Relaxed structures from a DFT study of Si on Al's site next to a vacancy of Al in Al2O3 (C2/m)

They can include metastable forms, forms that only their symmetry keeps from distorting, and reference structures, such as a clean host or a free molecule. Many lattices were held, and may come from another functional. Learned potentials proposed many of the starting structures, and made any amorphous part.

A supercell with the defect (38 Al, 60 O and 1 Si atoms, charge -2), relaxed in r2SCAN:
99
Lattice="4.5511 -7.275 5.4425 -4.5511 -7.275 -5.4425 2.7066 0 -10.9108" pbc="T T T"
Al -1.209 -7.276 -14.736
O -0.805 -7.259 -13.037
Al -1.012 -8.73 -11.899
Al -1.093 -5.805 -11.878
O 0.744 -11.612 -11.286
O 0.744 -5.848 -11.286
O 0.803 -2.979 -11.285
O 0.623 -8.73 -11.124
O -1.294 -7.206 -10.524
Al 0.571 -10.129 -9.932
Al 0.571 -7.332 -9.931
Al 0.602 -4.38 -9.931
O 2.446 -13.079 -9.593
O 2.437 -10.203 -9.647
O 2.437 -7.257 -9.647
O 2.447 -4.38 -9.593
O 2.412 -1.455 -9.594
Al 3.336 -8.73 -9.38
Al 3.377 -11.63 -9.287
Al -2.569 -7.212 -9.298
Al 3.377 -5.829 -9.286
Al 3.343 -2.909 -9.293
O 0.302 -11.622 -8.785
O 0.303 -5.838 -8.785
O 0.313 -2.926 -8.772
O 0.281 -8.731 -8.676
O 3.779 -8.73 -7.69
O 3.758 -11.622 -7.582
O -2.194 -7.247 -7.583
O 3.757 -5.838 -7.581
O 3.746 -2.925 -7.594
Al 0.683 -11.631 -7.079
Al 0.682 -5.83 -7.08
Al 0.717 -2.909 -7.074
Al 0.724 -8.731 -6.986
O 1.614 -13.08 -6.773
O 1.613 -4.381 -6.773
O 1.648 -1.455 -6.772
O 1.623 -10.204 -6.719
O 1.622 -7.257 -6.719
Al -2.467 -8.73 -6.471
Al -2.458 -5.781 -6.469
Al 3.489 -10.129 -6.435
Al 3.489 -7.331 -6.434
Al 3.457 -4.38 -6.435
O -0.66 -8.73 -5.858
O -0.618 -11.62 -5.82
O 5.354 -7.206 -5.842
O -0.618 -5.84 -5.82
O -0.569 -2.903 -5.811
O 3.437 -8.73 -5.242
O 3.316 -11.613 -5.08
O -2.629 -7.282 -5.087
O 3.315 -5.848 -5.08
O 3.257 -2.979 -5.081
Al -0.807 -10.187 -4.491
Al 5.072 -8.73 -4.467
Al -0.808 -7.274 -4.491
Al 5.153 -5.805 -4.488
Al -0.739 -4.404 -4.429
O 1.091 -12.976 -4.114
O 1.091 -4.483 -4.114
O 1.101 -1.454 -4.121
O 0.972 -10.061 -3.964
O 0.971 -7.399 -3.964
Al 1.982 -2.972 -3.855
Al 2.034 -11.461 -3.828
Al 2.033 -5.999 -3.828
O -1.147 -11.618 -3.324
O -0.956 -8.73 -3.34
O 4.865 -7.26 -3.329
O -1.147 -5.842 -3.324
O -1.004 -2.938 -3.315
Si 0.677 -8.73 -2.728
O 2.5 -11.618 -2.132
O 2.309 -8.73 -2.115
O 2.5 -5.841 -2.131
O 2.357 -2.938 -2.14
Al -0.681 -11.461 -1.628
Al 5.268 -7.276 -1.63
Al -0.681 -5.999 -1.628
Al -0.628 -2.972 -1.6
O 0.382 -10.061 -1.491
O 0.382 -7.399 -1.491
O 0.262 -12.977 -1.342
O 0.262 -4.483 -1.341
O 0.253 -1.455 -1.334
Al 2.161 -10.186 -0.964
Al 2.161 -7.273 -0.965
Al 2.093 -4.404 -1.026
O 3.982 -7.282 -0.368
O 1.971 -11.62 0.365
O 2.013 -8.73 0.403
O 1.971 -5.84 0.365
O 1.922 -2.903 0.355
Al 3.82 -8.73 1.016
Al 3.811 -5.781 1.013
O 3.547 -7.247 2.128
Al 3.922 -7.213 3.843

A supercell with the defect (38 Al, 60 O and 1 Si atoms, charge -2), relaxed in HSE06:
99
Lattice="4.5511 -7.275 5.4425 -4.5511 -7.275 -5.4425 2.7066 0 -10.9108" pbc="T T T"
Al -1.21 -7.276 -14.734
O -0.811 -7.26 -13.035
Al -1.016 -8.73 -11.898
Al -1.094 -5.805 -11.876
O 0.744 -11.611 -11.29
O 0.744 -5.849 -11.29
O 0.806 -2.983 -11.289
O 0.615 -8.73 -11.12
O -1.297 -7.203 -10.52
Al 0.569 -10.129 -9.93
Al 0.569 -7.332 -9.93
Al 0.604 -4.38 -9.932
O 2.438 -10.203 -9.651
O 2.438 -7.257 -9.65
O 2.448 -13.079 -9.594
O 2.448 -4.381 -9.594
O 2.414 -1.455 -9.595
Al 3.334 -8.73 -9.381
Al 3.374 -11.63 -9.286
Al -2.574 -7.211 -9.297
Al 3.375 -5.83 -9.286
Al 3.342 -2.909 -9.292
O 0.308 -11.622 -8.785
O 0.308 -5.839 -8.786
O 0.32 -2.925 -8.774
O 0.286 -8.73 -8.674
O 3.774 -8.73 -7.692
O 3.752 -11.622 -7.581
O -2.2 -7.246 -7.582
O 3.752 -5.838 -7.58
O 3.74 -2.925 -7.592
Al 0.685 -11.63 -7.08
Al 0.685 -5.83 -7.08
Al 0.718 -2.91 -7.075
Al 0.726 -8.73 -6.985
O 1.612 -13.08 -6.772
O 1.612 -4.381 -6.773
O 1.646 -1.455 -6.771
O 1.622 -10.203 -6.715
O 1.622 -7.257 -6.716
Al -2.467 -8.73 -6.47
Al -2.458 -5.78 -6.469
Al 3.491 -10.128 -6.436
Al 3.491 -7.332 -6.436
Al 3.456 -4.38 -6.434
O -0.661 -8.73 -5.86
O -0.618 -11.619 -5.822
O 5.357 -7.202 -5.846
O -0.618 -5.84 -5.822
O -0.57 -2.903 -5.814
O 3.445 -8.73 -5.246
O 3.316 -11.611 -5.077
O -2.628 -7.282 -5.084
O 3.316 -5.849 -5.076
O 3.254 -2.983 -5.077
Al -0.806 -10.186 -4.49
Al 5.075 -8.73 -4.468
Al -0.806 -7.274 -4.49
Al 5.154 -5.805 -4.49
Al -0.739 -4.405 -4.429
O 1.091 -12.974 -4.114
O 1.091 -4.485 -4.114
O 1.101 -1.455 -4.122
O 0.972 -10.059 -3.96
O 0.971 -7.401 -3.96
Al 1.977 -2.973 -3.855
Al 2.032 -11.459 -3.826
Al 2.031 -6 -3.826
O -1.145 -11.618 -3.325
O -0.951 -8.73 -3.341
O 4.871 -7.26 -3.331
O -1.145 -5.842 -3.325
O -0.998 -2.938 -3.316
Si 0.677 -8.73 -2.728
O 2.498 -11.618 -2.131
O 2.304 -8.73 -2.115
O 2.498 -5.842 -2.131
O 2.351 -2.938 -2.139
Al -0.679 -11.459 -1.629
Al 5.27 -7.276 -1.632
Al -0.678 -6.001 -1.629
Al -0.624 -2.973 -1.601
O 0.382 -10.059 -1.495
O 0.382 -7.401 -1.495
O 0.262 -12.974 -1.341
O 0.263 -4.485 -1.341
O 0.252 -1.455 -1.333
Al 2.159 -10.186 -0.965
Al 2.159 -7.274 -0.965
Al 2.093 -4.405 -1.026
O 3.981 -7.282 -0.371
O 1.971 -11.62 0.367
O 2.014 -8.73 0.405
O 1.971 -5.84 0.367
O 1.923 -2.903 0.358
Al 3.82 -8.73 1.015
Al 3.812 -5.78 1.013
O 3.553 -7.246 2.127
Al 3.927 -7.211 3.842

A supercell with the defect (38 Al, 60 O and 1 Si atoms, charge -2), relaxed in PBEsol:
99
Lattice="4.5511 -7.275 5.4425 -4.5511 -7.275 -5.4425 2.7066 0 -10.9108" pbc="T T T"
Al -1.208 -7.275 -14.734
O -0.79 -7.257 -13.035
Al -1.007 -8.73 -11.896
Al -1.091 -5.803 -11.878
O 0.745 -11.613 -11.279
O 0.745 -5.846 -11.279
O 0.803 -2.974 -11.276
O 0.64 -8.73 -11.132
O -1.294 -7.211 -10.533
Al 0.57 -10.129 -9.933
Al 0.57 -7.331 -9.933
Al 0.601 -4.381 -9.931
O 2.442 -13.077 -9.591
O 2.435 -10.206 -9.648
O 2.435 -7.254 -9.648
O 2.442 -4.382 -9.591
O 2.405 -1.455 -9.593
Al 3.337 -8.73 -9.379
Al 3.385 -11.63 -9.283
Al -2.567 -7.21 -9.298
Al 3.385 -5.829 -9.283
Al 3.343 -2.909 -9.291
O 0.284 -11.619 -8.789
O 0.285 -5.841 -8.789
O 0.299 -2.927 -8.774
O 0.268 -8.73 -8.68
O 3.792 -8.73 -7.686
O 3.776 -11.619 -7.577
O -2.182 -7.246 -7.581
O 3.775 -5.84 -7.577
O 3.761 -2.927 -7.592
Al 0.675 -11.631 -7.083
Al 0.675 -5.829 -7.083
Al 0.717 -2.909 -7.075
Al 0.723 -8.73 -6.987
O 1.618 -13.077 -6.775
O 1.617 -4.382 -6.775
O 1.655 -1.455 -6.773
O 1.625 -10.206 -6.718
O 1.625 -7.255 -6.719
Al -2.468 -8.73 -6.473
Al -2.458 -5.78 -6.467
Al 3.49 -10.129 -6.433
Al 3.489 -7.331 -6.433
Al 3.459 -4.381 -6.435
O -0.661 -8.73 -5.853
O -0.618 -11.62 -5.814
O 5.354 -7.211 -5.833
O -0.618 -5.84 -5.814
O -0.564 -2.903 -5.802
O 3.42 -8.73 -5.235
O 3.315 -11.614 -5.087
O -2.634 -7.282 -5.095
O 3.315 -5.847 -5.087
O 3.257 -2.974 -5.09
Al -0.812 -10.185 -4.491
Al 5.067 -8.729 -4.471
Al -0.811 -7.276 -4.49
Al 5.151 -5.803 -4.488
Al -0.739 -4.405 -4.43
O 1.091 -12.97 -4.112
O 1.091 -4.49 -4.112
O 1.1 -1.455 -4.119
O 0.971 -10.054 -3.967
O 0.971 -7.407 -3.967
Al 1.984 -2.975 -3.856
Al 2.039 -11.454 -3.826
Al 2.039 -6.007 -3.826
O -1.166 -11.617 -3.326
O -0.971 -8.73 -3.33
O 4.85 -7.257 -3.331
O -1.166 -5.843 -3.326
O -1.016 -2.939 -3.317
Si 0.677 -8.73 -2.728
O 2.52 -11.617 -2.13
O 2.324 -8.73 -2.125
O 2.519 -5.843 -2.129
O 2.369 -2.939 -2.139
Al -0.685 -11.454 -1.629
Al 5.268 -7.276 -1.632
Al -0.686 -6.007 -1.629
Al -0.631 -2.975 -1.6
O 0.383 -10.054 -1.488
O 0.382 -7.407 -1.488
O 0.262 -12.971 -1.343
O 0.262 -4.49 -1.343
O 0.253 -1.455 -1.336
Al 2.165 -10.185 -0.965
Al 2.165 -7.276 -0.965
Al 2.092 -4.405 -1.025
O 3.987 -7.282 -0.36
O 1.917 -2.903 0.347
O 1.971 -11.62 0.359
O 2.015 -8.73 0.397
O 1.971 -5.84 0.358
Al 3.821 -8.73 1.018
Al 3.812 -5.78 1.012
O 3.535 -7.246 2.126
Al 3.92 -7.21 3.843

A supercell with the defect (38 Al, 60 O and 1 Si atoms, charge -2), relaxed in RPBE:
99
Lattice="4.5511 -7.275 5.4425 -4.5511 -7.275 -5.4425 2.7066 0 -10.9108" pbc="T T T"
Al -1.21 -7.277 -14.735
O -0.768 -7.258 -13.043
Al -0.993 -8.73 -11.903
Al -1.085 -5.804 -11.885
O 0.751 -11.614 -11.278
O 0.751 -5.846 -11.278
O 0.803 -2.97 -11.271
O 0.659 -8.73 -11.141
O -1.295 -7.215 -10.537
Al 0.569 -10.127 -9.932
Al 0.569 -7.333 -9.932
Al 0.594 -4.381 -9.924
O 2.438 -13.077 -9.584
O 2.434 -10.204 -9.639
O 2.434 -7.255 -9.638
O 2.438 -4.382 -9.584
O 2.398 -1.455 -9.586
Al 3.34 -8.73 -9.376
Al 3.386 -11.631 -9.282
Al -2.564 -7.211 -9.3
Al 3.385 -5.828 -9.282
Al 3.342 -2.907 -9.292
O 0.267 -11.619 -8.785
O 0.267 -5.841 -8.785
O 0.276 -2.926 -8.766
O 0.248 -8.73 -8.679
O 3.811 -8.73 -7.687
O 3.793 -11.618 -7.581
O -2.165 -7.246 -7.587
O 3.792 -5.841 -7.581
O 3.784 -2.926 -7.6
Al 0.674 -11.631 -7.084
Al 0.675 -5.829 -7.084
Al 0.718 -2.908 -7.074
Al 0.72 -8.73 -6.99
O 1.622 -13.077 -6.782
O 1.622 -4.382 -6.782
O 1.662 -1.455 -6.78
O 1.626 -10.205 -6.727
O 1.626 -7.256 -6.728
Al -2.463 -8.73 -6.479
Al -2.455 -5.781 -6.472
Al 3.491 -10.127 -6.434
Al 3.491 -7.333 -6.434
Al 3.466 -4.381 -6.442
O -0.658 -8.73 -5.851
O -0.614 -11.62 -5.813
O 5.355 -7.215 -5.829
O -0.613 -5.84 -5.813
O -0.559 -2.902 -5.802
O 3.401 -8.73 -5.225
O 3.309 -11.614 -5.088
O -2.638 -7.283 -5.096
O 3.309 -5.846 -5.088
O 3.257 -2.969 -5.095
Al -0.815 -10.184 -4.486
Al 5.053 -8.73 -4.463
Al -0.815 -7.276 -4.486
Al 5.145 -5.804 -4.481
Al -0.742 -4.404 -4.426
O 1.09 -12.973 -4.11
O 1.09 -4.487 -4.11
O 1.099 -1.455 -4.116
O 0.972 -10.054 -3.974
O 0.972 -7.407 -3.973
Al 1.988 -2.974 -3.858
Al 2.038 -11.454 -3.827
Al 2.038 -6.007 -3.827
O -1.176 -11.618 -3.321
O -0.982 -8.73 -3.317
O 4.828 -7.258 -3.323
O -1.176 -5.843 -3.32
O -1.033 -2.939 -3.31
Si 0.677 -8.731 -2.728
O 2.529 -11.618 -2.135
O 2.335 -8.73 -2.138
O 2.529 -5.842 -2.135
O 2.386 -2.939 -2.145
Al -0.684 -11.454 -1.629
Al 5.27 -7.277 -1.631
Al -0.685 -6.007 -1.628
Al -0.634 -2.974 -1.597
O 0.381 -10.054 -1.482
O 0.381 -7.407 -1.482
O 0.264 -12.973 -1.345
O 0.263 -4.487 -1.345
O 0.255 -1.455 -1.34
Al 2.168 -10.184 -0.969
Al 2.168 -7.276 -0.97
Al 2.095 -4.404 -1.03
O 3.992 -7.282 -0.359
O 1.913 -2.902 0.347
O 1.967 -11.62 0.358
O 2.011 -8.73 0.396
O 1.966 -5.84 0.358
Al 3.816 -8.73 1.023
Al 3.808 -5.781 1.017
O 3.518 -7.246 2.132
Al 3.917 -7.211 3.845
